First-principles data

A surface Ru atom (bonded to 2 H and 9 Ru, and to S of the adsorbate; 0.1 Å above the adsorbate-free surface's top heavy atom; one of 3 alike) beside reacted COS (turned into CHOS (with H from the slab, on Ru)) on Ru(0001) surface with a monolayer of hydrogen adsorbed at fcc hollow sites (coverage 0.99 per nm²) was studied in r2SCAN ΔSCF on r2SCAN+rVV10 geometries (remark: its lab check passed, but had no case like this; other products may be lower), where its Ru 3d5/2 core-level binding energy relative to EF (calibrated against one experimental peak) equals 279.92 eV, its ΔBE(Ru 3d5/2) vs. the substrate peak equals -0.07 eV, its Ru 3d5/2 core-level shift excluding final-state screening, relative to the same line of the substrate equals -0.05 eV and its ΔBE_final(Ru 3d5/2) vs. substrate peak equals -0.02 eV.